[HSE06] trigonal TiNiAl₂ (P3m1) (remark: doubtful: it includes the strain energy of another functional's geometry): enthalpy of formation = -0.20 eV/atom
[LDA] Ba5Se3STe (Imm2) (remark: doubtful: it includes the strain energy of another functional's geometry): enthalpy of formation = -2.16 eV/atom
[AM05] monoclinic ordered LaLuTeSe₀.₅S₀.₅ (P2/m) (remark: doubtful: it includes the strain energy of another functional's geometry): enthalpy of formation = -1.57 eV/atom
[LDA] Nb2WS4Se2 (Cm) (remark: doubtful: it includes the strain energy of another functional's geometry): enthalpy of formation = -1.04 eV/atom
[MS-B86bl] orthorhombic PtNi₂ (Cmcm) (remark: doubtful: it includes the strain energy of another functional's geometry): enthalpy of formation = -0.10 eV/atom
[PBEsol] monoclinic Al₂Ga₄NP₃As₂ (Pm): enthalpy of formation = -0.36 eV/atom
[BEEF-vdW] orthorhombic Mg₂In₅Bi (Pbam) (remark: doubtful: it includes the strain energy of another functional's geometry): enthalpy of formation = 0.02 eV/atom
[PBEsol] tetragonal K₄AgAuBr₁₀ (P4mm): enthalpy of formation = -1.09 eV/atom
[SG4] Y2GeSb (Cmcm) (remark: doubtful: it includes the strain energy of another functional's geometry): enthalpy of formation = -1.03 eV/atom
[HSE06] monoclinic ordered Mg₀.₅Hg₀.₅Se (Cm): enthalpy of formation = -0.86 eV/atom
[PBEsol] hexagonal Rh₂Co₃ (P-6m2): enthalpy of formation = 0.08 eV/atom
[LDA] monoclinic ordered ScTa₀.₅Nb₀.₅O₄ (P2) (remark: doubtful: it includes the strain energy of another functional's geometry): enthalpy of formation = -3.52 eV/atom
[r²SCAN+rVV10] monoclinic Sn₃ZnO₄ (Pm): enthalpy of formation = -1.33 eV/atom
[r²SCAN] Ni5PdSi3 (Amm2): enthalpy of formation = -0.50 eV/atom
[r²SCAN+D3(BJ)] monoclinic ordered Hf₀.₂₅Zr₀.₇₅S₂ (P2/m): enthalpy of formation = -1.88 eV/atom
[HSE06] Ni2PtF8 (C2/m) (remark: not the ground state): enthalpy of formation = -1.96 eV/atom
[HSE06] YbBr2 (Pbcn): enthalpy of formation = -2.21 eV/atom
[rMS-RPBEl] Ba5Nb4O15 (P-3m1) (remark: doubtful: it includes the strain energy of another functional's geometry): enthalpy of formation = -2.80 eV/atom
[r²SCAN+rVV10] tetragonal SrNi₄P₂ (P4₂/mnm): enthalpy of formation = -0.60 eV/atom
[PET-OMat-S (machine-learned potential)] orthorhombic SnGe₆Se₂S₃Te₂ (Imm2): enthalpy of formation = -0.18 eV/atom
[rVV10] monoclinic Mo₃VSe₇Te (Cm): enthalpy of formation = -0.53 eV/atom
[r²SCAN] Mg4Zn4TeSSe6 (Cm) (remark: doubtful: it includes the strain energy of another functional's geometry): enthalpy of formation = -1.11 eV/atom
[PBEsol] hexagonal SrPdTe (P-6m2): enthalpy of formation = -1.16 eV/atom
[LDA] orthorhombic Zn₃NiO₄ (Cmmm) (remark: not the ground state; doubtful: it includes the strain energy of another functional's geometry): enthalpy of formation = -1.31 eV/atom